Calculated properties

a-InGaZnO$_{4}$ at a low density of 5.24 g/cm³, O atom (bonded to 2 In and 1 Zn; to 3 In and 1 Zn without the defect; 2.98 Å from the defect) at interstitial H (charge -1; as a hydroxyl; nearest metals Zn at 2.5 Å, Ga at 2.5 Å, In at 2.6 Å, In at 2.7 Å and Zn at 3.0 Å); HSE06 on r2SCAN geometries (remark: such values missed their lab check; a learned potential made the glass; metals trap two of the electrons, and in HSE06 such forms are almost never as stable as charge +1; includes a lasting rearrangement of the glass); ¹⁷O QCC (C_Q) 3.82 MHz
amorphous In-Ga-Zn-O (In:Ga:Zn = 3:1:2), O atom (bonded to 2 In and 1 Zn; to 3 In without the defect; 3.88 Å from the defect) at an O vacancy holding two H (charge +2; as one H on metal and a hydroxyl; the missing O was bonded to 1 In, 1 Ga and 2 Zn; nearest metals Zn at 1.7 Å, Ga at 2.0 Å, Zn at 2.1 Å, In at 3.0 Å and Ga at 3.4 Å); HSE06 on r2SCAN geometries (remark: such values missed their lab check; a learned potential made the glass; includes a lasting rearrangement of the glass); ¹⁷O QCC (C_Q) 4.73 MHz
amorphous In-Ga-Zn-O (In:Ga:Zn = 2:3:1), O atom (bonded to 1 In and 2 Ga; 2.48 Å from the defect) at an O vacancy (charge 0; the missing O was bonded to 2 In and 1 Ga; nearest metals In at 2.2 Å, In at 2.3 Å, Ga at 2.9 Å, In at 3.0 Å and Zn at 3.4 Å); HSE06 on r2SCAN geometries (remark: such values missed their lab check; a learned potential made the glass; it may ionize in a larger cell); ¹⁷O QCC (C_Q) 6.24 MHz
amorphous In-Ga-Zn-O (In:Ga:Zn = 1:1:2), O atom (bonded to 3 In and 1 Zn at 2.05 to 2.49 Å), quenched sample no. 5, free of defects; LAK on r2SCAN geometries (remark: such values missed their lab check; a learned potential made the glass); ¹⁷O QCC (C_Q) 3.17 MHz
a-Ga-Zn-O (cation ratio Ga:Zn = 1:5), O atom (bonded to 1 Ga and 3 Zn; 3.11 Å from the defect) at an O vacancy holding one H (charge +1; as H on metal; the missing O was bonded to 4 Zn; nearest metals Zn at 1.7 Å, Zn at 2.1 Å, Zn at 2.7 Å, Zn at 2.7 Å and Ga at 3.2 Å); r²SCAN (remark: such values missed their lab check; a learned potential made the glass; the sign means little, as η is near 1); ¹⁷O QCC (C_Q) 2.05 MHz; η$_{Q}$ 0.97
amorphous In-Ga-Zn-O (In:Ga:Zn = 2:1:1), O atom (bonded to 2 In and 2 Zn; 2.89 Å from the defect) at interstitial H (charge -1; as a hydroxyl; nearest metals Zn at 2.4 Å, Zn at 2.5 Å, In at 2.6 Å, In at 2.8 Å and In at 3.0 Å); r²SCAN (remark: such values missed their lab check; a learned potential made the glass; metals trap two of the electrons, and in HSE06 such forms are almost never as stable as charge +1); ¹⁷O QCC (C_Q) -2.74 MHz; η$_{Q}$ 0.33
amorphous In-Zn oxide (In:Zn = 1:3), O atom (bonded to 4 Zn; 4.00 Å from the defect) at interstitial H (charge +1; as a hydroxyl; nearest metals Zn at 2.4 Å, Zn at 2.5 Å, Zn at 2.6 Å, In at 2.7 Å and Zn at 2.8 Å); r²SCAN (remark: such values missed their lab check; a learned potential made the glass; includes a lasting rearrangement of the glass); ¹⁷O QCC (C_Q) 3.02 MHz; η$_{Q}$ 0.64